single tantalum atom on the (0001) face of rhenium by r²SCAN+rVV10 => shortest distance to an Re atom at the most stable adsorption site 2.48 Å, zad − z_top(clean) at the lowest-energy site 1.92 Å, Bader charge at the most stable site 0.61 e, absolute Hirshfeld spin moment of the adatom at its most stable site 0.00 μB, hcp-site energy referenced to the fcc site 0.004 eV